*CoH(PF₂)(PF₃) → *Co(PF₂)(PF₃) + *H on the Al/Co-terminated CoAl(110) facet
functional: rev-vdW-DF2
Co-H bond length in the transition state (breaking bond): 2.21 Å
magnitude of the imaginary vibrational wavenumber at the saddle point, slab kept rigid: 499 cm⁻¹
Bader charge on the adsorbate in the transition state (net): -0.81 e
ZPE(TS) − ZPE(reactant state): -0.07 eV